the (0001) rhombohedral Au surface (R-3m, rhombohedral) (4.8 Å slab) was studied in r2SCAN, where its surface energy equals 0.83 J/m². When Au (Fm-3m) is measured, the mean surface energy is 1.41 J/m² (at melting point, in vacuum, zero creep).